First-principles data

compound, symmetry, system, functional, remark, result
4H-CSi, P6_3mc, "complex formed by a carbon interstitial and a carbon interstitial, total spin moment of 0 μB in the +2 charge state and 1 μB in the +1 charge state", DD-r2SCAN, such values missed their lab check, "relaxation energy (charge +2, from the geometry of charge +1) 0.48 eV; Huang Rhys factor (charge +2, from the geometry of charge +1) 6.1; effective phonon energy (charge +2, along the +2/+1 configuration coordinate) 74 meV; relaxation energy (charge +1, from the geometry of charge +2) 0.61 eV; Huang Rhys factor (charge +1, from the geometry of charge +2) 6.6; effective phonon energy (charge +1, along the +2/+1 configuration coordinate) 90 meV"
initially unpassivated gold (100) surface with fluorine adsorbed to an areal density of 23.8 atoms/nm², -, 1.34 nm² surface cell, r2SCAN+rVV10, "a rebuilt layer, which a real surface needn't reach", mean Bader charge before the modification (surface Au bonded to 1 F of the added atoms) 0.00 e; mean Bader charge after the modification (surface Au bonded to 1 F of the added atoms) 0.30 e; mean length of the intact back bonds to Au before the modification (surface Au bonded to 1 F of the added atoms) 2.894 Å; mean length of the intact back bonds to Au after the modification (surface Au bonded to 1 F of the added atoms) 2.897 Å
"Si(110), with one H on each top Si atom", -, "etch step (*Si)(*SiH)Si(OH)2 + H2O(g) + H2O(g) → (*Si)Si(OH)3 + *SiH2 + H2O(g) (H2O breaking the Si-Si chain bond, with a second H2O as the proton's relay; once the site has reacted with 1 H2O), 1.25 nm² cell", HSE06-D3(BJ)//r2SCAN+rVV10 with a CCSD(T) cluster correction, not checked against measurements, "co-adsorption energy of both molecules before reaction (negative if bound) -0.86 eV; reaction energy (from the separated reactants to the separated products) -0.38 eV; reaction energy (from the separated reactants to the adsorbed products, before desorption) -0.51 eV; desorption energy of the gaseous product 0.13 eV"
amorphous InGaZnO4 slab bearing 6.9 OH per square nanometer of surface, -, "band of the O-H stretch of hydrogen-bonded OH bonded to Ga and Hf (one mode per cell) at the reacting site after the step O-HfCl3* + H2O → O-HfCl2(OH)* + HCl (earlier: HfCl4 binds at O-H and loses Cl as HCl), cell area 1.2 nm²", DFT-PBEsol, "not checked against measurements; one small patch, and a learned potential made the glass; other bonds also changed, which the equation doesn't show; the product may have lower forms; rough, from few k-points", "infrared intensity (per cell, summed over both in-plane directions) 1800 km/mol"
reaction Sc(acac)3* → Sc(CH3C(O)CHC(CH2)O)(acac)2* + H* on Al/Sc-terminated Al3Sc(111) precovered with 15.3 Al per nm², -, "2.03 nm² cell, acac: acetylacetonate", harmonic transition-state theory on rev-vdW-DF2, "this method missed its lab check on clean surfaces' barriers; the surface itself rearranges; an adsorbed state may be short-lived; the layer rearranges into a higher form than its reference, and a lower one may exist; may be too fast, as any rise to the separated fragments isn't counted", log10 of the forward rate constant in s⁻¹ (200 °C) 3.8; log10 of the forward rate constant in s⁻¹ (300 °C) 5.4; log10 of the forward rate constant in s⁻¹ (400 °C) 6.6
NH2(ads) on Si-terminated t-WSi2(112) with preadsorbed Si (14.5 nm⁻²), -, surface cell area 1.24 nm², optB88-vdW//rev-vdW-DF2, the same calculation in rev-vdW-DF2 missed its lab check on clean surfaces; the search may have missed a lower arrangement of the layer, formation energy (against NH3(g) and H2(g)) -1.06 eV; change in adsorption energy from the clean surface (positive if weaker) 0.05 eV
alpha-Sb2Te3, -, substitutional calcium on the antimony site, r2SCAN+rVV10 with HSE06 band edges, this method missed its lab check, highest stable charge 0.00 e; lowest stable charge -1 e
O vacancy with added 2 H near the interface of amorphous Al2O3 on ZnO(11-20), -, at a depth of 0.5 Å in amorphous Al2O3 from interface 1, DFT-HSE06, one site in one model; a lower structure may be missing; the passivant doesn't stay bonded at the defect; not checked against measurements, binding energy (positive if bound) relative to 2 free H atoms (Fermi level at the VBM of ZnO) 7.40 eV
(100) surface of β-ZrF4 with one ZrF4 unit added, -, "reaction Zr* + 4 F* + 2 THF(g) → ZrF4(THF)2(g) at the added Zr atom (originally bonded to 6 F), 1.54 nm² surface cell", r2SCAN+rVV10, not checked against measurements, overall reaction energy per atom removed 0.07 eV
clean monoclinic HfO2(001) surface, -, "C atom (bonded to O, and to O and Hf of the surface) of intact adsorbed CO, at a coverage of 0.95/nm²", r2SCAN ΔSCF on r2SCAN+rVV10 geometries, "not checked against measurements; the surface is metastable, as it has a lower form; a bond of the surface opens", initial-state part of the C 1s shift (relative to C bonded to O in gaseous CO) 1.02 eV
gas-phase dissociative electron attachment e⁻ + CoFCl(tmeda) → CoF(tmeda) + Cl⁻, -, tmeda: tetramethylethylenediamine, r2SCAN-D4//ωB97X-D3(BJ), not checked against measurements, thermochemical threshold energy at 0 K 0.86 eV
amorphous 1:3:6 indium-gallium-zinc oxide, -, "Zn atom (neighbours O at 2.00, 2.04 and 2.10 Å; H at 1.64 Å; nearest metal Zn at 2.62 Å; 1.64 Å from the defect) at interstitial H (charge -1; as H on metal; nearest metals Zn at 1.6 Å, Zn at 1.7 Å, Zn at 2.9 Å, Zn at 3.1 Å and Zn at 3.2 Å)", r2SCAN ΔSCF, "not checked against measurements; a learned potential made the glass; usually not the lowest form at this charge; includes a lasting rearrangement of the glass; without the cell's charged background, about 0.2 eV higher per unit of positive charge", core-level Zn 2p binding-energy shift (relative to its element's mean in the defect-free film) 0.74 eV
adsorbate-free Ru(0001), -, "intact adsorbed COS, at a coverage of 0.99/nm²", r2SCAN on r2SCAN+rVV10 geometries, "at best metastable, as a reacted form is lower", work function with the adsorbate 4.68 eV
H3PO4-induced splitting of Sn(OH)3-OSn(OH)3 (SnO2 model cluster) at its Sn–O bond under aqueous conditions, -, "2 additional explicit waters, etchant concentration 1 mol/L, via initial coordination of the entering group to the metal", ωB97M-V/SMD//B3LYP-D4, "this method missed its lab check; rough, as its top isn't a saddle; the metal has fewer neighbors than in many solids, so may react far more easily than its film; the metal may hold too few waters; ωB97M-V's barriers on metals are below measured ones; forms with a further bridge, which can be much lower, were left out", gas-phase electronic part of the Gibbs energy barrier at 25 °C 104.9 kJ/mol; continuum solvation part of the Gibbs energy barrier at 25 °C -47.1 kJ/mol; zero-point part of the Gibbs energy barrier at 25 °C -3.7 kJ/mol; thermal enthalpy part of the Gibbs energy barrier at 25 °C 0.7 kJ/mol; entropic (-TΔS) part of the Gibbs energy barrier at 25 °C -2.8 kJ/mol
theta-Al2O3, C2/m, "complex formed by a vacancy on the oxygen sublattice and substitutional carbon on the oxygen site, at the energy minimum of the migration path", DFT-PBEsol, depends on the cell's size; not checked against measurements, lowest principal value of the elastic dipole (positive if it expands the crystal) (charge 0) -27.4 eV; middle principal value of the elastic dipole (positive if it expands the crystal) (charge 0) 8.0 eV; highest principal value of the elastic dipole (positive if it expands the crystal) (charge 0) 19.6 eV
"initially bare Cu2O(111), after adsorbing 2.4 HBr per nm²", -, 1.24 nm² cell, r2SCAN+rVV10, "a rebuilt layer, which a real surface needn't reach", mean Bader charge (added H bonded to 1 O) 0.61 e; mean H-O bond length (added H bonded to 1 O) 0.977 Å
migration of N interstitials along the (113) twin boundary in TiSi2 with the C54 structure, -, "axes labelled shortest to longest as a, b, c", RPBE, not checked against measurements, segregation energy from the same defect in bulk TiSi2 (negative if bound) -1.74 eV
NF3 adsorbed on the clean Ni(111) surface, -, "coverage 1.20 per nm², reacted: split into NF (on Ni) and 2 × F (on Ni), 2 F-N bonds opened", rev-vdW-DF2, the same calculation in r2SCAN+rVV10 missed its lab check; other products may be lower, reactive adsorption energy from the gas (negative if exothermic) -5.20 eV
surface reaction ZrCpCl3* + AlCl2* → ZrCpCl2* + AlCl3* on the Al-terminated (110) surface of D0_23 ZrAl3, -, -, harmonic transition-state theory on optB88-vdW//rev-vdW-DF2, the same calculation in rev-vdW-DF2 missed its lab check on barriers; no saddle was found on the path, "log10 of the forward rate constant in s⁻¹ (200 °C, per site at unit coverages) 12.0; log10 of the forward rate constant in s⁻¹ (300 °C, per site at unit coverages) 12.2; log10 of the forward rate constant in s⁻¹ (400 °C, per site at unit coverages) 12.3; log10 of the backward rate constant in s⁻¹ (300 °C, per site at unit coverages) 8.2"
SiO2 on (001)-oriented Si0.5Ge0.5 strained to match the silicon lattice, -, Si atom (bonded to 1 H at 1.46 Å and 3 O at 1.63 to 1.65 Å; bonded to the added H; 2.0 Å into the amorphous SiO2 from the interface) at interstitial H (charge -1; 2.0 Å into the amorphous SiO2 from the interface) in a stack, PBEsol ΔSCF on HSE06 geometries, atoms' shifts narrowly missed their lab check; one small model of the interface; the alloy is an ordered stand-in; the frozen core made Si's shifts 12% too large in test molecules, core-level Si 2p binding-energy shift (relative to the same atom without the defect) -0.34 eV; initial-state part of the Si 2p shift (relative to the same atom without the defect) -0.83 eV; final-state (screening) part of the Si 2p shift (relative to the same atom without the defect) 0.49 eV
InSb (F-43m) with Si replacing 3.12% of the In atoms (4.5×10²⁰ cm⁻³), -, "regular array of uncharged dopant atoms, r2SCAN+rVV10-optimized cell of the undoped host, spin-orbit effects omitted", TASK on r2SCAN geometries, not checked against measurements, "band velocity relative to the undoped band's (corrected for the array's band folding, at the Fermi surface) 1.01; spectral weight kept by the unfolded band (at the Fermi surface) 94 %; share of the band on Si (at the Fermi surface) 5.5 %; share of the band on the replaced atom before doping (at the Fermi surface) 1.5 %"
Si2N2O with an amorphous structure, -, "reaction Si-N + CH3OH → Si-OCH3 + H-N of one molecule with one Si-N bond, at one Si–N bond (1.73 Å) chosen for its low-lying transition state, where the attacked Si has 1 O and 3 N neighbors and the leaving N has 3 Si, at 93° and 156° to the bond", r2SCAN on r2SCAN+rVV10 geometries, not checked against measurements; a learned potential made the glass; other bonds change too, energy of the molecule beside the bond before it reacts (relative to the free gas and the empty glass) 0.39 eV
reaction Rh(MeCp)(chd)* → Rh(chd)* + (MeCp)* on Rh(211) precovered with 7.9 O per nm², -, "1.78 nm² cell, chd: 1,3-cyclohexadiene", harmonic transition-state theory on rev-vdW-DF2, "this method missed its lab check on clean surfaces' barriers; the layer rearranges into a higher form than its reference, and a lower one may exist; an adsorbate's ring lies on the surface, and has nearly left its metal; may be too fast, as any rise to the separated fragments isn't counted", log10 of the forward rate constant in s⁻¹ (200 °C) 10.4; log10 of the forward rate constant in s⁻¹ (300 °C) 10.9; log10 of the forward rate constant in s⁻¹ (400 °C) 11.3
uncovered MgO (100) crystal face, -, "etch step CF4(g) → CF3 (on 1 Mg and 1 O) + F (on 1 Mg), with the surface's Mg-O parted (CF4 breaking its C-F bond), 1.41 nm² surface cell", HSE06-D3(BJ)//r2SCAN+rVV10, -, "calculated gap of the thin slab with its surface states (before the step) 4.87 eV; highest occupied level of the slab (before the step, relative to vacuum) -6.11 eV; lowest unoccupied level of the slab (before the step, relative to vacuum) -1.24 eV; calculated gap of the thin slab with its surface states (at the transition state) 4.64 eV; calculated gap of the thin slab with its surface states (with the products adsorbed) 4.92 eV"